Simulation summary

| Compound | Space group | Case | Method | Elastic shear modulus [GPa] | Young modulus [GPa] | observed |
|---|---|---|---|---|---|---|
| Mg3V2O5 | R-3m | - | r2SCAN+U | 124 | 299 | - |
| tetragonal V$_4$CrB$_4$ | I4/mmm, #139 | - | r2SCAN | 234 | 543 | - |
| monoclinic Cu$_3$CdMnSbO$_6$ | C2, #5 | - | r2SCAN+U | 35 | 97 | - |
| monoclinic Mo$_5$O$_{14}$Cl$_2$ | Cm, #8 | - | r2SCAN+rVV10 | 32 | 76 | - |
| Bi2NiMnO6 | R3 | - | r2SCAN+U | 63 | 162 | - |
| CrVSiO5 | C2/c | - | r2SCAN | 98 | 253 | - |
| tetragonal strontium lanthanum aluminate (SrLaAlO$_4$) | I4mm, #107 | non-spin-polarized | r2SCAN | 90.1 | 228 | - |
| hexagonal YPd$_4$Ga$_3$ | P6$_3$/mmc, #194 | - | r2SCAN | 38 | 103 | - |
| orthorhombic Cu$_7$O$_3$(AsO$_4$)F$_5$ | Fdd2, #43 | - | r2SCAN | 41 | 111 | - |
| monoclinic FeGeTe | C2/m, #12 | - | r2SCAN | 7 | 20 | - |
| monoclinic titanium dioxide (TiO$_2$) | C2, #5 | - | r2SCAN | 28 | 66 | TiO2 (phase not stated): Young's modulus 283 GPa (298 K, isotropic average from single-crystal elastic constants); TiO2 (rutile, P42/mnm): shear modulus 113.6 GPa (298 K) |
| HfVO3 | P63/mmc | - | r2SCAN+U | 63 | 167 | - |
| V2Rh5Ga2Al | R-3m | - | r2SCAN | 78 | 209 | - |
| monoclinic P$_3$O$_7$ | Cc, #9 | - | r2SCAN+rVV10 | 23 | 59 | - |
| tetragonal Zr$_4$Ta$_{17}$Mn$_{16}$ | I4/mmm, #139 | - | r2SCAN | 94 | 240 | - |
| orthorhombic CuAl$_2$PN$_4$ | Pmn2$_1$, #31 | - | r2SCAN | 118 | 299 | - |